Simulation summary

## bare Si(100) p(2×2) surface with tilted dimers, C atom (in C5MoO5; bonded to O and Mo; one of 5 alike) of reacted Mo(CO)6 (split into C5MoO5 (on Si) and CO (on Si)), θ = 0.85 nm⁻²
r2SCAN on r2SCAN+rVV10 geometries results
remark: other products may be lower
ground-state q_Bader(C): 0.88 e
range (max − min) of C 1s shifts over like atoms in the initial-state approximation: 0.55 eV

## clean NiAl(110), C atom (in C2H6ClSi; bonded to 3 H and Si; one of 2 alike) of reacted SiMe2Cl2 (split into C2H6ClSi (on Al and Ni) and Cl (on Al and Ni)), θ = 1.08 nm⁻²
r2SCAN on r2SCAN+rVV10 geometries results
remark: other products may be lower
ground-state q_Bader(C): -0.78 e
Bader charge on core-ionised C, counting the hole's positive charge: -1.41 e
extra electrons in the adsorbate's Bader volumes with the core hole relative to the ground state (overestimate of charge transfer): 0.60

## gaseous pentaethoxoniobium (Nb(OEt)5), C atom (bonded to 2 H, O and C; one of 5 alike), molecule in isolation
r2SCAN on r2SCAN+rVV10 geometries results
ground-state q_Bader(C): 0.55 e
Bader charge on core-ionised C, counting the hole's positive charge: -0.55 e
range (max − min) of C 1s shifts over like atoms in the initial-state approximation: 0.09 eV

## hydroxylated α-Al2O3(0001) slab carrying 15.3 bridging OH groups per square nanometer of surface, C atom (in C5HF6O2, which has no bond to the surface; bonded to O and 2 C; one of 2 alike) of reacted hexafluoroacetylacetone (enol) (split into C5HF6O2 (with no bond to the surface) and H (on O)), θ = 0.73 nm⁻²
r2SCAN on r2SCAN+rVV10 geometries results
remark: other products may be lower; less sure, as electrons probably drifted into a level that the hole pulls down
Bader charge on core-ionised C, counting the hole's positive charge: -0.23 e
extra electrons in the adsorbate's Bader volumes with the core hole relative to the ground state (overestimate of charge transfer): 0.15

## hydroxylated monoclinic HfO2(-111) surface (2.3 terminal OH/nm², 2.3 bridging OH/nm²), C atom (bonded to H, 2 C and Zr; one of 5 alike) of intact adsorbed ZrCp(NMe2)3, θ = 0.76 nm⁻²
r2SCAN on r2SCAN+rVV10 geometries results
ground-state q_Bader(C): -0.22 e
Bader charge on core-ionised C, counting the hole's positive charge: -1.28 e
extra electrons in the adsorbate's Bader volumes with the core hole relative to the ground state (overestimate of charge transfer): 0.10
range (max − min) of C 1s shifts over like atoms in the initial-state approximation: 0.24 eV

## amorphous SiO2 after drying, with 1.4 free OH/nm² and exposed, strained Si centers, C atom (in C4F6; bonded to F and 2 C, and to Si of the surface) of reacted hexafluorobutadiene (inserted into a surface Si-O bond), θ = 0.69 nm⁻²
r2SCAN on r2SCAN+rVV10 geometries results
remark: one small patch, and a learned potential made the glass; the surface is metastable, as it has a lower form; other products may be lower
ground-state q_Bader(C): 0.04 e
Bader charge on core-ionised C, counting the hole's positive charge: -0.62 e
extra electrons in the adsorbate's Bader volumes with the core hole relative to the ground state (overestimate of charge transfer): 0.27

## gaseous methoxytrimethylsilane (SiMe3(OMe)), C atom (bonded to 3 H and O), isolated molecule
r2SCAN on r2SCAN+rVV10 geometries results
ground-state q_Bader(C): 0.57 e
Bader charge on core-ionised C, counting the hole's positive charge: -0.56 e

## clean RuAl(110), C atom (bonded to 3 H and N; one of 4 alike) of intact adsorbed SiMe2(NMe2)2, θ = 1.00 nm⁻²
r2SCAN on r2SCAN+rVV10 geometries results
ground-state q_Bader(C): 0.25 e
range (max − min) of C 1s shifts over like atoms in the initial-state approximation: 0.05 eV

## Mo(110) surface with a 1/2 ML (2×1) oxygen overlayer in threefold sites, C atom (bonded to 3 H and C) of intact adsorbed MeCHO, θ = 0.89 nm⁻²
r2SCAN on r2SCAN+rVV10 geometries results
ground-state q_Bader(C): 0.06 e
Bader charge on core-ionised C, counting the hole's positive charge: -1.12 e
extra electrons in the adsorbate's Bader volumes with the core hole relative to the ground state (overestimate of charge transfer): 0.48

## fully oxygen-covered TiN(111), with the O adatoms extending the N sublattice and a third of them carrying H, C atom (in C4H8O; bonded to 2 H and 2 C; one of 2 alike) of reacted butanal (turned into C4H9O2 (with OH from the slab, on Ti)), θ = 1.08 nm⁻²
r2SCAN on r2SCAN+rVV10 geometries results
remark: an idealized termination; other products may be lower
ground-state q_Bader(C): 0.07 e
range (max − min) of C 1s shifts over like atoms in the initial-state approximation: 0.24 eV

## bare C54-TiSi2(001), C atom (bonded to 2 H and 2 C; one of 2 alike) of intact adsorbed BuSH, coverage 0.64 per nm²
r2SCAN on r2SCAN+rVV10 geometries results
remark: the thin slab distorts; the surface is metastable, as it has a lower form; the hole is probably overscreened in this small cell
Bader charge on core-ionised C, counting the hole's positive charge: -1.08 e
extra electrons in the adsorbate's Bader volumes with the core hole relative to the ground state (overestimate of charge transfer): 0.40

## clean Ir(111), C atom (bonded to 3 H and Ga; C-Ga 1.95 Å; one of 2 alike) of intact adsorbed GaMe3, θ = 0.98 nm⁻²
r2SCAN on r2SCAN+rVV10 geometries results
remark: at best metastable, as a reacted form is lower
ground-state q_Bader(C): -0.39 e
Bader charge on core-ionised C, counting the hole's positive charge: -1.24 e
extra electrons in the adsorbate's Bader volumes with the core hole relative to the ground state (overestimate of charge transfer): 0.33
range (max − min) of C 1s shifts over like atoms in the initial-state approximation: 0.22 eV

## added carbon atom in amorphous Ti42Si8N50, in one cell, at the most stable site, with nearby atoms Si 1.84, Si 1.91, Ti 2.16, Ti 2.28, Ti 2.31, Ti 2.39 Å away
r2SCAN meta-GGA results
remark: a learned potential made the glass
QTAIM charge on C: -2.60 e
estimated carbon partial volume v_C: 0.8 Å^3
largest shift in a host atom's position (one silicon atom): 0.76 Å

## clean β-Ga2O3(010) surface, C atom (in C2H5S; bonded to 2 H, C and S) of reacted EtSH (split into C2H5S (on Ga) and H (on O)), θ = 0.73 nm⁻²
r2SCAN on r2SCAN+rVV10 geometries results
remark: the surface is metastable, as it has a lower form; other products may be lower
ground-state q_Bader(C): 0.01 e
Bader charge on core-ionised C, counting the hole's positive charge: -1.05 e
extra electrons in the adsorbate's Bader volumes with the core hole relative to the ground state (overestimate of charge transfer): 0.25

## β-Si3N4(0001) surface with 6.0 NH2 and 6.0 NH groups per nm², C atom (bonded to 3 H and Al; one of 3 alike) of intact adsorbed AlMe3, θ = 0.67 nm⁻²
r2SCAN on r2SCAN+rVV10 geometries results
ground-state q_Bader(C): -0.66 e
Bader charge on core-ionised C, counting the hole's positive charge: -1.35 e
extra electrons in the adsorbate's Bader volumes with the core hole relative to the ground state (overestimate of charge transfer): 0.07
range (max − min) of C 1s shifts over like atoms in the initial-state approximation: 0.16 eV

## 0.25 ML O(hcp)/Ru(0001)-(2×2), C atom (bonded to 2 H, C and Si) of intact adsorbed Si(nPr)Cl3, θ = 0.99 nm⁻²
r2SCAN on r2SCAN+rVV10 geometries results
remark: at best metastable, as a reacted form is lower
ground-state q_Bader(C): -0.74 e
Bader charge on core-ionised C, counting the hole's positive charge: -1.42 e
extra electrons in the adsorbate's Bader volumes with the core hole relative to the ground state (overestimate of charge transfer): 0.34